Simulation summary

With r2SCAN, we obtain for Zr4As5 (space group P-3m1) a net spin moment of 0.00 μB/atom.
Calculations on the (0 1 1) surface of orthorhombic K6Sn2SiS9 (space group Pnma, #62) with r2SCAN yield a surface energy σ of 0.23 J/m^2.
With RPBE, we obtain for the (110) surface of GaSnBi (space group I4mm) a work function of 3.87 eV.
With r2SCAN, we obtain for orthorhombic Pd-Pt-Au compound PdPt2Au2 (space group Pmmn, #59) a cell volume per atom of 16.1 Å³ per atom.
As measured, KBiO3 (phase not stated) has a band gap of 2.04 eV. Calculations on KBiO3 (space group Pn-3) with HSE06 yield a theoretical direct gap Eg^dir of 2.12 eV and a theoretical band gap with SOC of 2.10 eV.
With r2SCAN, we obtain for hexagonal cesium gadolinium oxide (CsGdO2) (space group P6_3/mmc, #194) a cell volume per atom of 19.1 Å³ per atom.
Calculations on cubic tantalum rhenium carbide (Ta3Re2C) (space group P4_132, #213) with r2SCAN yield a theoretical band gap Eg of 0.00 eV.
With r2SCAN, we obtain for hexagonal gallium molybdenum nitride (Ga2Mo6N9) (space group P-62m, #189) a cell volume per atom of 12.7 Å³ per atom.
With r2SCAN, we obtain for hexagonal rubidium hafnium niobium nitride (RbHf2NbN4) (space group P6_3mc, #186) a ρ_calc of 9.23 g/cm^3, an energy relative to competing phases of 108 meV atom⁻¹, a cohesion energy of 6.27 eV/atom and a DOS at EF of 0.15 per eV per atom.
Calculations on rhombohedral SrB2S4 (space group R-3, #148) with r2SCAN yield a ρ_calc of 2.49 g/cm^3, an energy relative to competing phases of 13 meV atom⁻¹ and a cohesion energy of 4.80 eV/atom.
With r2SCAN, we obtain for monoclinic barium niobium vanadium oxide (Ba3Nb32VO56) (space group Pm, #6) a theoretical band gap Eg of 0.20 eV.
With r2SCAN, we obtain for the (-1 1 1) surface of triclinic sodium lead gadolinium telluride (NaPb14GdTe24) (space group P1, #1) a surface energy σ of 0.21 J/m^2.
With r2SCAN, we obtain for a v_Cu[0] center in rhombohedral Ni-Cu-Al compound NiCu7Al6 (space group R-3m, #166) a total magnetic moment change ΔM upon vacancy formation of 0.00 Bohr magnetons.
With r2SCAN, we obtain for W2AlGeSi2 (space group Aem2) a formation energy from the elements of -0.16 eV/atom.
With r2SCAN+U, we obtain for cubic nickel cobalt oxide (Ni3CoO4) (space group Pm-3m, #221) a ρ_calc of 6.68 g/cm^3 and an energy relative to competing phases of 7 meV atom⁻¹.
Calculations on triclinic SnSb3S3Br5 (space group P1, #1) with r2SCAN+rVV10 yield a cell volume per atom of 28.1 Å³ per atom.